First-principles data

Within r2SCAN+rVV10, zinc- and zirconium-codoped wurtzite AlN, with 25% and 25% of cation sites occupied, respectively (stress-free, one quasi-random Al24Zn12Zr12N48 cell, single domain) is found to have a clamped-ion piezoelectric constant e33 of -0.65 C/m², an internal-strain part of the piezoelectric constant e33 of 3.39 C/m² and a clamped-ion elastic constant C33 of 378 GPa.